Compound  Space group  System  Theory  Theoretical minimum direct band gap [eV]
Ca4Mg2Sb3As  Cm  on the lattice of Sr4Mg2Sb3As  HSE12s+SOC  1.383
alpha-germanium telluride  -  +3% uniaxial strain along [11-20]  TPSSh  1.122